| Compound | Space group | Functional | V/N [Å3/atom] |
|---|---|---|---|
| B4PAsSb2 | I-42m | MS2 | 15.0 |